Simulation summary

HSE06@PBE run on ZrSSe, sheet, in-plane strain: -0.8%, biaxial finished: EA = 4.72 eV
GGA-PBE run on MoS2, sheet, uniaxial strain of +2% parallel to the shortest primitive vector, no Poisson relaxation finished: EA = 4.44 eV
HSE06@PBE run on CaSn3O4, sheet, in-plane strain: +3%, biaxial (remark: doubtful) finished: EA = 2.78 eV
GGA-PBEsol run on MoSe2, sheet, +1.2% in-plane uniaxial strain perpendicular to the shortest lattice vector finished: EA = 3.85 eV
LAK run on WSSe, sheet, in-plane strain: +3.2%, biaxial (remark: doubtful) finished: EA = 4.02 eV
PBE+D3(BJ) run on Bi2OS2, sheet finished: EA = 4.16 eV
HSE run on InOCl, sheet finished: EA = 4.47 eV
r2SCAN+rVV10 run on PbSnO2, sheet (remark: doubtful) finished: EA = 2.41 eV
r²SCAN run on Sb2SeTe2, sheet, in-plane strain: +0.8%, biaxial (remark: doubtful) finished: EA = 4.15 eV
HSEsol run on SnGeSe4, sheet finished: EA = 5.43 eV
GGA-PBE run on PtSe2, sheet, on the lattice of PtS2 finished: EA = 4.25 eV
HSEsol run on InAlO3, sheet (remark: doubtful) finished: EA = 7.25 eV
SCAN run on ordered WS0.5Se1.5, sheet, +2% in-plane uniaxial strain perpendicular to the shortest lattice vector (remark: doubtful) finished: EA = 3.75 eV
GGA-PBE run on ordered ScSbS1.5Te1.5, sheet finished: EA = 4.12 eV
HSE06@PBE run on BiCl3, sheet finished: EA = 3.99 eV
r²SCAN run on SnPtS4, sheet, uniaxial strain of +3% parallel to the shortest primitive vector, no Poisson relaxation finished: EA = 5.01 eV
r2SCAN+D3(BJ) run on SnS2, sheet, +4% uniaxial strain along the shortest lattice vector finished: EA = 5.44 eV
HSE run on Hf2TiSnS8, sheet, in-plane strain: +0.8%, biaxial finished: EA = 5.51 eV
LAK run on GeSb2Se2Te2, sheet, +0.75% uniaxial strain along the shortest lattice vector (remark: doubtful) finished: EA = 4.93 eV
GGA-PBEsol run on GeSb2SeTe3, sheet, +1% biaxial strain in its plane (remark: doubtful) finished: EA = 4.68 eV
rSCAN run on H3OF, sheet finished: EA = 1.41 eV
GGA-PBEsol run on BaBi2Te4, sheet finished: EA = 4.61 eV
GGA-PBE run on ordered HfS0.5Se1.5, sheet finished: EA = 5.07 eV
GGA-PBEsol run on PtPdS4, sheet finished: EA = 5.14 eV
GGA-PBEsol run on HfSeO, sheet, +2% biaxial strain in its plane (remark: doubtful) finished: EA = 2.46 eV
GGA-PBEsol run on MoTe2, sheet, +1.6% in-plane uniaxial strain perpendicular to the shortest lattice vector finished: EA = 3.81 eV
GGA-PBEsol run on ordered Zr0.5Ti0.5S3, sheet, in-plane strain: +1.5%, biaxial (remark: doubtful) finished: EA = 5.20 eV
HSE06@PBE run on SnGeSeTe, sheet, +0.8% uniaxial strain in its plane, at right angles to a shortest lattice vector (remark: doubtful) finished: EA = 3.09 eV
PW91 run on SnSe, sheet, in-plane strain: +2%, biaxial finished: EA = 3.53 eV
vdW-DF-cx run on ordered W0.5Mo0.5STe, sheet, in-plane strain: +3%, biaxial finished: EA = 4.34 eV
r²SCAN run on Bi3SbTe6, sheet finished: EA = 4.36 eV
HSE06@PBE run on SnMgO2, sheet, same cell size and shape as SnCdO2 (remark: doubtful) finished: EA = 1.77 eV